First-principles data

GFN1-xTB (tight binding) run on B3N2P [P3m1, trigonal] finished: elastic constant C33 = 697.2 GPa, elastic constant C44 = 194.8 GPa, Poisson's ratio (Hill average) = 0.175, Vickers hardness (empirical estimate) = 33.38 GPa
DFT-PBE run on SnPb2S2Se [P3m1, trigonal] finished: elastic constant C33 = 54.07 GPa, elastic constant C44 = 23.93 GPa, Poisson's ratio (Hill average) = 0.276, longitudinal speed of sound in a polycrystal = 3.208 km/s, transverse speed of sound in a polycrystal = 1.786 km/s, elastic Debye temperature = 196.5 K
DFT-PBEsol run on In3NiPd [P3m1, trigonal] finished: elastic constant C33 = 215.2 GPa, elastic constant C44 = 51.47 GPa
DFT-PBEsol run on SnSi2Ge3 [I-4m2] finished: elastic constant C33 = 117.0 GPa, elastic constant C44 = 55.23 GPa, Poisson's ratio (Hill average) = 0.232, Vickers hardness (empirical estimate) = 6.946 GPa, longitudinal speed of sound in a polycrystal = 5.349 km/s, transverse speed of sound in a polycrystal = 3.159 km/s
DFT-r2SCAN run on Al4PAs2Sb [P-42m] finished: elastic constant C33 = 111.9 GPa, elastic constant C44 = 54.58 GPa, highest zone-centre vibration of the computed cell = 399.4 cm⁻¹, Poisson's ratio (Hill average) = 0.255, Vickers hardness (empirical estimate) = 6.417 GPa, longitudinal speed of sound in a polycrystal = 6.007 km/s
DFT-PBEsol run on YLaBe3As4 [P-6m2, hexagonal] finished: elastic constant C33 = 104.6 GPa, elastic constant C44 = 22.66 GPa, highest zone-centre vibration of the computed cell = 668.0 cm⁻¹
DFT-PBEsol run on GaInCdSe4 [I-4, tetragonal] finished: elastic constant C33 = 48.29 GPa, elastic constant C44 = 25.22 GPa, highest zone-centre vibration of the computed cell = 249.4 cm⁻¹, energy of mixing from CdIn2Se4 and CdGa2Se4 in the I-4 structure = -2.546 meV/atom, Poisson's ratio (Hill average) = 0.267, longitudinal speed of sound in a polycrystal = 3.259 km/s
DFT-r2SCAN run on Pb2La3Ca3 [R-3m, rhombohedral] finished: elastic constant C33 = 66.61 GPa, elastic constant C44 = 21.29 GPa, Poisson's ratio (Hill average) = 0.219, longitudinal speed of sound in a polycrystal = 3.315 km/s, transverse speed of sound in a polycrystal = 1.989 km/s, elastic Debye temperature = 204.4 K
DFT-PBEsol run on MoWN2 [P3m1, trigonal] finished: elastic constant C33 = 677.0 GPa, elastic constant C44 = 50.42 GPa
rev-vdW-DF2 run on ZnHg2Cd2Te5 [R3m, rhombohedral] finished: elastic constant C33 = 48.06 GPa, elastic constant C44 = 10.50 GPa, Poisson's ratio (Hill average) = 0.352
DFT-PBEsol run on VGaC2 [P63mc, hexagonal] finished: elastic constant C33 = 211.1 GPa, elastic constant C44 = 46.87 GPa, Poisson's ratio (Hill average) = 0.351, longitudinal speed of sound in a polycrystal = 7.038 km/s, transverse speed of sound in a polycrystal = 3.368 km/s, elastic Debye temperature = 492.3 K
DFT-PBE run on HfTaN2 [P-6m2] finished: elastic constant C33 = 578.5 GPa, elastic constant C44 = 139.4 GPa
DFT-PBE run on SnGe2Se2Te [P3m1, trigonal] finished: elastic constant C33 = 34.93 GPa, elastic constant C44 = 23.50 GPa, Poisson's ratio (Hill average) = 0.235, longitudinal speed of sound in a polycrystal = 3.295 km/s, transverse speed of sound in a polycrystal = 1.939 km/s, elastic Debye temperature = 214.4 K
PBE+D3(BJ) run on Bi2Sb4Te9 [P-3m1, trigonal] finished: elastic constant C33 = 50.85 GPa, elastic constant C44 = 36.78 GPa, Poisson's ratio (Hill average) = 0.242
DFT-PBEsol run on AlInCu2O4 [P-3m1, trigonal] finished: elastic constant C33 = 451.4 GPa, elastic constant C44 = 25.81 GPa
DFT-PBEsol run on Y3Si2I [P-3m1, trigonal] finished: elastic constant C33 = 77.32 GPa, elastic constant C44 = 39.78 GPa
DFT-PBEsol run on Ta4HfC5 [R-3m, rhombohedral] finished: elastic constant C33 = 567.0 GPa, elastic constant C44 = 264.9 GPa, Poisson's ratio (Hill average) = 0.220
DFT-PBE run on Ga2Sc2Li [P4/mbm, tetragonal] finished: elastic constant C33 = 99.01 GPa, elastic constant C44 = 59.19 GPa, Poisson's ratio (Hill average) = 0.261, longitudinal speed of sound in a polycrystal = 5.170 km/s, transverse speed of sound in a polycrystal = 2.942 km/s, elastic Debye temperature = 361.9 K
DFT-r2SCAN run on CrMoCN [P-6m2] finished: elastic constant C33 = 852.9 GPa, elastic constant C44 = 260.7 GPa, Poisson's ratio (Hill average) = 0.217, longitudinal speed of sound in a polycrystal = 9.391 km/s, transverse speed of sound in a polycrystal = 5.646 km/s, elastic Debye temperature = 889.4 K
DFT-PBE run on HfZr2N3 [P-3m1] finished: elastic constant C33 = 415.6 GPa, elastic constant C44 = 183.4 GPa, Poisson's ratio (Hill average) = 0.248, longitudinal speed of sound in a polycrystal = 7.030 km/s, transverse speed of sound in a polycrystal = 4.069 km/s, elastic Debye temperature = 587.4 K
DFT-PBE run on Zn4AuY [P6/mmm, hexagonal] finished: elastic constant C33 = 108.0 GPa, elastic constant C44 = 17.71 GPa, Poisson's ratio (Hill average) = 0.350
DFT-PBE run on AlCdSrSi2 [P3m1, trigonal] finished: elastic constant C33 = 81.14 GPa, elastic constant C44 = 24.57 GPa
DFT-PBEsol run on TaHfC2 [P4/mmm, tetragonal] finished: elastic constant C33 = 657.2 GPa, elastic constant C44 = 189.4 GPa, Poisson's ratio (Hill average) = 0.210
DFT-PBE run on MoSi2C3 [P3m1, trigonal] finished: elastic constant C33 = 454.7 GPa, elastic constant C44 = 97.22 GPa